First-principles data

bare W(110), reaction [C6H13S]* + HfCp(NMe2)3 → NMe2* + [C6H13S]Hf(C5H5)(NMe2)2 (HfCp(NMe2)3 = (cyclopentadienyl)tris(dimethylamido)hafnium) at a full inhibitor layer of hexanethiol (bound by HexSH → C6H13S* + ½ H2; 6.1 per nm²), 1.48 nm² cell / rev-vdW-DF2//r2SCAN+rVV10 (remark: not checked against measurements; from a constrained structure, not a true saddle) / ΔETS (vs. separated reactants) 14.29 eV / Ea from the adsorbed state 14.63 eV
bare Ru(0001), reaction HfCp(NMe2)3 → C11H22HfN3* + H* (by C-H scission; HfCp(NMe2)3 = (cyclopentadienyl)tris(dimethylamido)hafnium) at a full inhibitor layer of diethyl sulfide (bound by Et2S → C2H5S* + C2H5*; 2.5 per nm²), less one molecule per cell,, 1.57 nm² cell / rev-vdW-DF2//r2SCAN+rVV10 (remark: not checked against measurements) / ΔETS (vs. separated reactants) -0.72 eV / Ea from the adsorbed state 0.76 eV / ΔETS = ETS(with inhibitor) − ETS(without inhibitor), best site on each surface 1.61 eV / ΔE, separated reactants → adsorbed products -1.43 eV
amorphous HfO2 with 6.7 OH/nm², reaction [C2H5S]* + HfCp(NMe2)3 → NMe2* + [C2H5S]Hf(C5H5)(NMe2)2 (HfCp(NMe2)3 = (cyclopentadienyl)tris(dimethylamido)hafnium) at a full inhibitor layer of ethanethiol (bound by EtSH + OH* → C2H5S* + H2O; 3.3 per nm²), less one molecule per cell,, 1.19 nm² cell / HSE06-D3(BJ)//r2SCAN+rVV10 (remark: not checked against measurements; a lower path may exist; from a constrained structure, not a true saddle; one patch of a glass that a learned potential made; the products lie above the transition state) / ΔETS (vs. separated reactants) -0.35 eV
amorphous SiO2 with 4.1 OH/nm², reaction [C6H14Si]H* + RuO4 → [C6H14Si]ORuO2(OH)* at a full inhibitor layer of butyl(dimethylamino)dimethylsilane (bound by SiMe2(nBu)(NMe2) + H* → SiC6H15* + C2H7N; 2.1 per nm²), less one molecule per cell,, 1.45 nm² cell / rev-vdW-DF2//r2SCAN+rVV10 (remark: not checked against measurements; one patch of a glass that a learned potential made; the slab has a lower form) / ΔETS (vs. separated reactants) 0.66 eV / Ea from the adsorbed state 1.05 eV / ΔE, separated reactants → adsorbed products -0.81 eV
amorphous Si3N4 with 4.3 NH2 and 4.3 NH per nm², reaction N-[C6H12BO2]* + MoCl5 → N-MoCl4* + [C6H12BO2]Cl at a full inhibitor layer of pinacolborane (bound by HBpin + H* → BC6H12O2* + H2; 1.7 per nm²), less one molecule per cell,, 1.16 nm² cell / optB88-vdW//r2SCAN+rVV10 (remark: not checked against measurements; its edge-sharing tetrahedra may be unusually reactive; one patch of a glass that a learned potential made; the slab has a lower form) / ΔETS (vs. separated reactants) 1.46 eV / Ea from the adsorbed state 3.21 eV / ΔE, separated reactants → adsorbed products -1.28 eV / reaction energy to the fully separated products, referenced to the separated reactants -0.59 eV
amorphous Al2O3 with 7.2 OH/nm², reaction MoOF4 → MoOF3* + F* at a full inhibitor layer of acetic acid (bound by AcOH + OH* → C2H3O2* + H2O; 5.4 per nm²), less one molecule per cell,, 1.11 nm² cell / r2SCAN+rVV10 (remark: not checked against measurements; one patch of a glass that a learned potential made; the reference layer relaxed to a lower form; the slab has a lower form) / ΔETS (vs. separated reactants) 0.23 eV / Ea from the adsorbed state 1.27 eV / ΔETS = ETS(with inhibitor) − ETS(without inhibitor), best site on each surface 0.92 eV / ΔE, separated reactants → adsorbed products -0.30 eV
bare Cu(111) surface, reaction RuO4 → RuO3* + O* at a full inhibitor layer of pivalic acid (bound by tBuCOOH → C5H9O2* + ½ H2; 3.4 per nm²), 1.48 nm² cell / optB88-vdW//r2SCAN+rVV10 (remark: not checked against measurements; from a constrained structure, not a true saddle; the inhibitors move aside, over an unknown barrier) / ΔETS (vs. separated reactants) -1.62 eV / Ea from the adsorbed state 0.88 eV / ΔETS = ETS(with inhibitor) − ETS(without inhibitor), best site on each surface 0.28 eV
bare (100) face of TiN, reaction [C5H9O2]* + MoCl5 → Cl* + [C5H9O2]MoCl4* at a full inhibitor layer of pivalic acid (bound by tBuCOOH → C5H9O2* + ½ H2; 3.9 per nm²), less one molecule per cell,, 1.78 nm² cell / r2SCAN+rVV10 (remark: not checked against measurements; from a constrained structure, not a true saddle) / ΔETS (vs. separated reactants) 0.68 eV